Simulation summary

an O vacancy near the interface of orthorhombic Hf0.5Zr0.5O2(100) on amorphous SiO2, 3.0 Å into the amorphous SiO2 from interface 1, at a site bonded to 2 Si by HSE06 (remark: one site in one model; a metastable level; this method missed its lab check) -> ε(+2/+1) above the valence band of orthorhombic-phase Hf0.5Zr0.5O2 2.83 eV, transition level below conduction band of orthorhombic Hf0.5Zr0.5O2 (+2/+1) 2.74 eV, (+2/+1) charge transition level above the VBM of amorphous SiO2 3.32 eV, energy from the +2/+1 transition level up to the amorphous SiO2 CBM 4.15 eV, ε(+1/0) above the valence band of orthorhombic-phase Hf0.5Zr0.5O2 1.89 eV, transition level below conduction band of orthorhombic Hf0.5Zr0.5O2 (+1/0) 3.68 eV